Simulation summary

A Ga atom (bonded to 4 O; 2.48 Å from the defect) at an O vacancy (charge +2; the missing O was bonded to 1 In and 2 Ga; nearest metals In at 2.3 Å, Ga at 2.5 Å, Zn at 2.9 Å, Ga at 3.1 Å and Ga at 3.5 Å) in low-density a-InGaZnO4 (ρ = 5.53 g/cm³) was studied in r2SCAN meta-GGA (remark: such values missed their lab check; a learned potential made the glass), where its gallium-71 quadrupolar coupling C_Q equals 19.5 MHz and its η (EFG) equals 0.24.
A Ga atom (bonded to 4 O and 1 H; to 4 O without the defect; 1.66 Å from the defect) at interstitial H (charge -1; as H on metal; nearest metals Ga at 1.6 Å, Ga at 1.7 Å, Ga at 2.9 Å, Ga at 3.1 Å and Ga at 3.2 Å) in amorphous 1:4:1 indium-gallium-zinc oxide was studied in LAK on r2SCAN geometries (remark: such values missed their lab check; a learned potential made the glass; usually not the lowest form at this charge), where its gallium-71 quadrupolar coupling C_Q equals 16.3 MHz.
Within HSE06 on r2SCAN geometries, a Ga atom (bonded to 5 O; 2.12 Å from the defect) at an O vacancy (charge +2; the missing O was bonded to 3 Ga; nearest metals Ga at 2.0 Å, Ga at 2.1 Å, Ga at 2.7 Å, Ga at 3.0 Å and Ga at 3.0 Å) in amorphous Ga2O3 (a-Ga2O3) (remark: such values missed their lab check; a learned potential made the glass) is found to have a gallium-71 quadrupolar coupling C_Q of 27.3 MHz.
Within HSE06 on r2SCAN geometries, a Ga atom (neighbours O at 1.82, 1.88 and 1.88 Å; H at 1.64 Å; nearest metal Zn at 3.06 Å; 1.64 Å from the defect) at an O vacancy holding one H (charge +1; as H on metal; the missing O was bonded to 1 In, 1 Ga and 1 Zn; nearest metals Ga at 1.7 Å, Zn at 2.1 Å, In at 2.1 Å, In at 3.6 Å and In at 3.8 Å) in amorphous 2:1:1 indium-gallium-zinc oxide (remark: such values missed their lab check; a learned potential made the glass) is found to have a gallium-71 quadrupolar coupling C_Q of -12.7 MHz and a η (EFG) of 0.41.
Within r2SCAN meta-GGA, a Ga atom (bonded to 4 O; 3.48 Å from the defect) at interstitial H (charge -1; as H on metal; nearest metals Zn at 1.5 Å, Ga at 2.1 Å, In at 3.3 Å, Zn at 3.4 Å and Ga at 3.5 Å) in amorphous 1:2:1 indium-gallium-zinc oxide (remark: such values missed their lab check; a learned potential made the glass; usually not the lowest form at this charge; includes a lasting rearrangement of the glass) is found to have a gallium-71 quadrupolar coupling C_Q of 26.7 MHz and a η (EFG) of 0.10.
Within LAK on r2SCAN geometries, a Ga atom (bonded to 4 O; 3.79 Å from the defect) at interstitial H (charge -1; as H on metal; nearest metals In at 1.8 Å, In at 2.0 Å, Ga at 2.8 Å, In at 3.0 Å and In at 3.6 Å) in non-crystalline In-Ga oxide of metal composition In:Ga = 1:2 (remark: such values missed their lab check; a learned potential made the glass; usually not the lowest form at this charge; includes a lasting rearrangement of the glass) is found to have a gallium-71 quadrupolar coupling C_Q of 19.2 MHz.
Within LAK on r2SCAN geometries, a Ga atom (bonded to 4 O at 1.80 to 1.87 Å) (the lower in coupling of 2 such) in amorphous 1:3:2 indium-gallium-zinc oxide (pristine structure from quench run 7) (remark: such values missed their lab check; a learned potential made the glass) is found to have a gallium-71 quadrupolar coupling C_Q of -11.9 MHz.
A Ga atom (bonded to 4 O; 3.62 Å from the defect) at interstitial H (charge -1; as a hydroxyl; nearest metals In at 2.4 Å, In at 2.5 Å, In at 2.6 Å, Ga at 2.9 Å and In at 2.9 Å) in non-crystalline In-Ga oxide of metal composition In:Ga = 3:1 was studied in HSE06 on r2SCAN geometries (remark: such values missed their lab check; a learned potential made the glass; it may ionize in a larger cell; metals trap two of the electrons, and in HSE06 such forms are almost never as stable as charge +1), where its gallium-71 quadrupolar coupling C_Q equals 23.8 MHz.
Within HSE06 on r2SCAN geometries, a Ga atom (bonded to 4 O and 1 H; to 5 O without the defect; 1.93 Å from the defect) at an O vacancy holding one H (charge +1; as H on metal; the missing O was bonded to 2 In and 2 Ga; nearest metals Ga at 1.8 Å, Ga at 2.0 Å, In at 2.3 Å, In at 2.4 Å and Ga at 3.4 Å) in amorphous In-Ga-Zn oxide (In:Ga:Zn = 4:1:1) (remark: such values missed their lab check; a learned potential made the glass) is found to have a gallium-71 quadrupolar coupling C_Q of 38.4 MHz.
A Ga atom (bonded to 6 O at 1.88 to 2.17 Å) in amorphous In-Ga oxide (In:Ga = 1:1) (defect-free, quenched sample 3) was studied in r2SCAN with semicore states (remark: such values missed their lab check; a learned potential made the glass), where its gallium-71 quadrupolar coupling C_Q equals 25.2 MHz.